Computed values

Formula & Symmetry & Method & Remark & Result \\
\hline
NbO$_{4}$Tb & No. 12 & HSE06 & 4f levels left out & calculated direct band gap 5.26 eV \\
BrFeHO & No. 12 & r2SCAN+U+rVV10 & - & total magnetic moment per atom 0.00 Bohr magnetons per atom \\
Cl$_{2}$Cs$_{2}$F$_{2}$Zn & No. 62 & r2SCAN+rVV10 & - & volume 25.6 Å³/atom \\
HgInKO$_{3}$ & No. 2 & r²SCAN & - & total magnetic moment per atom 0.00 Bohr magnetons per atom \\